Simulation summary

When the (110) surface of Sc5Te4 (I4/m) is calculated with r2SCAN+rVV10, the surface formation energy is 0.50 J m⁻².

When Ag16MoS24Sn7Te8Zn8(001) (No. 8) is calculated with r2SCAN+rVV10, the surface formation energy is 0.53 J m⁻².

When In4O9Sr3(10-17) (No. 155) is calculated with r2SCAN meta-GGA, the surface formation energy is 1.04 J m⁻².

We ran r2SCAN+rVV10 on the (001) surface of Cu2ZnSnTe3Se (Cm) and found that its surface formation energy is 0.46 J m⁻².

We ran r2SCAN meta-GGA on the (301) surface of Ta8Ir (I4/mmm) and found that its surface formation energy is 2.68 J m⁻².

We ran r2SCAN meta-GGA on AgInS3Zn(51-2) (No. 8) and found that its surface formation energy is 0.48 J m⁻².

We ran DFT (PBEsol) on C2WY(001) (No. 62) and found that its surface formation energy is 2.06 J m⁻².

When F8OSb2(11-1) (No. 13) is calculated with r2SCAN+rVV10, the surface formation energy is 0.19 J m⁻².

When fcc Os(111) is calculated with r2SCAN meta-GGA, the surface formation energy is 2.88 J m⁻².

We ran r2SCAN meta-GGA on N2NaNb(10-17) (No. 166) and found that its surface formation energy is 0.92 J m⁻².

We ran r2SCAN meta-GGA on Heusler MgNi2Sb(221) (spin polarization neglected) (remark: perhaps lowered by a distortion) and found that its surface formation energy is 0.89 J m⁻².

When the (0001) surface of BiAsSe3 (R3m) is calculated with r2SCAN+D4, the surface formation energy is 0.14 J m⁻².